{"formula": "a-SiO2 with a surface OH coverage of 4.1 per nm²", "case": "reaction [C4H12NSi]* + Ru(PhEt)(Et-chd) → [C4H12NSi]Ru(PhEt)* + Et-chd (Ru(PhEt)(Et-chd) = (1-ethyl-1,4-cyclohexadiene)(ethylbenzene)ruthenium) at a full inhibitor layer of bis(dimethylamino)dimethylsilane (bound by SiMe2(NMe2)2 + H* → SiC4H12N* + C2H7N; 2.1 per nm²), less one molecule per cell,, 1.45 nm² cell", "xc": "r2SCAN+rVV10", "remark": "not checked against measurements; a spectator ligand has slipped on or left its metal; from a constrained structure, not a true saddle; one patch of a glass that a learned potential made; the reference layer relaxed to a lower form; the slab has a lower form; the true top may be higher", "ETS relative to the separated reactants [eV]": 2.54, "activation barrier relative to the adsorbed state [eV]": 3.58}
{"formula": "amorphous HfO2 with 6.7 OH per nm²", "case": "reaction O-H* + MoCl5 → O-MoCl4* + HCl at a full inhibitor layer of 3-hexyne (bound by hexyne + H* → C6H11*; 2.5 per nm²), less one molecule per cell,, 1.19 nm² cell", "xc": "optB88-vdW//r2SCAN+rVV10", "remark": "not checked against measurements; from a constrained structure, not a true saddle; one patch of a glass that a learned potential made; the true top may be higher", "ETS relative to the separated reactants [eV]": -1.50, "activation barrier relative to the adsorbed state [eV]": 0.00, "change in transition-state energy on inhibition, inhibited minus uninhibited, most favourable site on each surface [eV]": 0.39}